Within HSE06, a selenium-on-nitrogen substitution (Se_N) in Mg3AuN in Pm-3m, no. 221 (1/8 substitution) (remark: doubtful) is found to have an energy of substitution of 1.91 eV.
Within r2SCAN, Zn substituting for Al (site 2 of 2) in Hf4Nb2Al3C3 in C2/c (1 in 6) (remark: doubtful) is found to have an energy of substitution of 0.57 eV.
Within r2SCAN, an iridium-on-ruthenium substitution (Ir_Ru) in YRu2Ga2B in P4/mmm, no. 123 (1/8 substitution) is found to have an energy of substitution of -0.31 eV.
A lead-on-gallium substitution (Pb_Ga) (site 2 of 5) in In3Ga5As7Sb in P1, no. 1 (1/10 substitution) was studied in PBEsol (remark: doubtful), where its energy of substitution equals 1.24 eV.
Within PBEsol, a lead-on-silver substitution (Pb_Ag) in CsAgTeS3 in P21/c, no. 14 (1/4 substitution) (remark: doubtful) is found to have an energy of substitution of 0.52 eV.
Pb substituting for Mo (site 2 of 2) in MoN in P63/mmc (1 in 16) was studied in MACE-MPA-0 (machine-learned potential), where its energy of substitution equals 6.27 eV.
An iridium-on-tantalum substitution (Ir_Ta) (next to 3 N and 3 O) in γ-TaNO (1/12 substitution) was studied in r2SCAN, where its energy of substitution equals 8.02 eV.
Within r2SCAN+D3(BJ), a tantalum-on-hafnium substitution (Ta_Hf) in 1T-hafnium(IV) telluride (1/9 substitution) is found to have an energy of substitution of 2.09 eV.
Within LDA, a phosphorus-on-sulfur substitution (P_S) (next to 3 Sn) in HfSnS2Se2 in C2/m, no. 12 (1/8 substitution) (remark: doubtful: it includes the strain energy of another functional's geometry) is found to have an energy of substitution of 2.07 eV.
An oxygen-on-nitrogen substitution (O_N) in Ti7GaN2 in Fm-3m, no. 225 (1/8 substitution) was studied in r2SCAN+D3(BJ)-ATM, where its energy of substitution equals -1.72 eV.
Within PET-OMat-S (machine-learned potential), a nickel-on-ruthenium substitution (Ni_Ru) (next to 2 Al, 2 Rh, 4 Ru and 6 Ti) in Ti2Ru3RhAl2 in Pmm2, no. 25 (1/12 substitution) is found to have an energy of substitution of 0.45 eV.
Within r2SCAN+D3(BJ), an aluminum-on-niobium substitution (Al_Nb) in Zr3NbTe8 in R-3m, no. 166 (1/4 substitution) is found to have an energy of substitution of 0.70 eV.